DFT results

Compound & Case & Functional & Density of states within about 0.4 eV of the Fermi level [states/eV per atom] \\
\hline
SnSiS2Te2 & nanosheet & GGA-PBE & 0.351 \\